Computed values

GGA-PBEsol gives a neutral Rb interstitial in rock-salt RbCl [Fm-3m] (32-atom cell) (remark: doubtful: the moment doesn't fit the electron count, so bands are partly filled on this k-mesh) a M_tot per cell of 0.750 μB and a maximum site-projected spin moment of 0.009 μB.
mBJ gives F_i^0 in rutile SnO2 (24 atoms per supercell) a M_tot per cell of 1 μB and a maximum site-projected spin moment of 0.427 μB.
r2SCAN meta-GGA predicts that N_O (site 1 of 2) in In2O3 [#60] (1 out of 24) has a M_tot per cell of 1 μB and a maximum site-projected spin moment of 0.671 μB.
r2SCAN+rVV10 predicts that B_Si in willemite-II Si3N4 (1 out of 12) has a M_tot per cell of 1 μB and a maximum site-projected spin moment of 0.082 μB.
PBE+D3 gives Te_Br in wurtzite AgBr (1 out of 24) a M_tot per cell of 0.918 μB and a maximum site-projected spin moment of 0.343 μB.
r2SCAN meta-GGA predicts that Cu_Zn (site 3 of 3) in MgHg2Zn3S6 [#8] (1 out of 6) (remark: doubtful: the moment doesn't fit the electron count, so bands are partly filled on this k-mesh) has a M_tot per cell of 0.778 μB and a maximum site-projected spin moment of 0.288 μB.
PBE+D3 predicts that As_S in chalcopyrite AgAlS2 (1 out of 16) has a M_tot per cell of 1 μB and a maximum site-projected spin moment of 0.441 μB.
r2SCAN+D3(BJ) predicts that Hg_Na in eitelite Na2MgC2O6 (1 out of 8) has a M_tot per cell of 1 μB and a maximum site-projected spin moment of 0.421 μB.
PBE+D3 predicts that As_S (site 3 of 3) in Sn2S3Se [#156] (1 out of 12) (remark: doubtful) has a M_tot per cell of 0.111 μB and a maximum site-projected spin moment of 0.029 μB.
DFT-LDA gives Zr_Hf in Mn2HfTiO6 [#146] (1 out of 4) a M_tot per cell of 0.005 μB and a maximum site-projected spin moment of 4.029 μB.
GGA-PBEsol predicts that Ge_Sb (site 1 of 2) in SrEuMg4Sb4 [#10] (Ge doping level: 12.5%) (remark: doubtful) has a M_tot per cell of 13.22 μB and a maximum site-projected spin moment of 6.720 μB.
GGA-PBEsol gives Cl substituting for O (site 3 of 6) in Pb3ZrTi2O9 [Pmm2] (1 in 18) (remark: doubtful) a M_tot per cell of 0.004 μB and a maximum site-projected spin moment of 0.001 μB.